Simulation summary

When NaCl-type MgO with 1 Be substituted for Mg per 16 formula units ((001) film, biaxial ε_∥ = +2%, SG Cm, pc axes a ≤ b) is calculated with PBEsol (remark: not checked against measurements), the a is 4.281 Å, the lattice constant b is 4.281 Å, the lattice constant c is 4.145 Å, the V_f.u. is 18.99 Å^3 and the largest departure of a unit-cell angle from 90° is 0.2 degrees.
We ran HSE06 on r2SCAN geometries on an In atom (bonded to 6 O; 2.84 Å from the defect) at interstitial H (charge -1; as a hydroxyl; nearest metals Zn at 2.4 Å, Zn at 2.6 Å, In at 2.8 Å, Zn at 3.2 Å and In at 3.3 Å) in low-density a-InGaZnO4 model with ρ = 5.53 g·cm⁻³ (remark: such values missed their lab check, which had only other elements; a learned potential made the glass; metals trap two of the electrons, and in HSE06 such forms are almost never as stable as charge +1; the sign means little, as η is near 1) and found that its C_Q(¹¹⁵In) is 170 MHz.
When the gas-phase dissociative ionization e⁻ + LuH2 → LuH + H⁺ + 2 e⁻ is calculated with PBE0-D3(BJ)//ωB97X-D3(BJ) (remark: not checked against measurements), the thermochemical threshold at 0 K is 15.96 eV.
When an O atom (bonded to 3 In; 3.23 Å from the defect) at interstitial H (charge -1; as a hydroxyl; nearest metals Zn at 2.4 Å, Ga at 2.9 Å, In at 2.9 Å, In at 2.9 Å and In at 3.0 Å) in a-InGaZnO (In:Ga:Zn = 2:1:1) is calculated with r2SCAN (remark: not checked against measurements; a learned potential made the glass; it may ionize in a larger cell; metals trap two of the electrons, and in HSE06 such forms are almost never as stable as charge +1; without the cell's charged background, about 0.2 eV higher per unit of positive charge; with the core hole its sign may differ), the initial-state O 1s core-level binding energy shift relative to the O average in the defect-free film is -0.53 eV and the O 1s binding energy shift without final-state effects, relative to the same atom in the absence of the defect is -0.17 eV.